Computed values

DD-PBE0 gives oxygen vacancy, low-density amorphous InGaZnO4, 4.75 g/cc (Fermi level at the conduction band edge, relative to ½O2) (remark: a learned potential made the glass; not checked against measurements) a std. dev. over samples of E_f at the most stable site, charge +2 of 0.14 eV and a std. dev. over samples of E_f at the most stable site, charge 0 of 0.11 eV.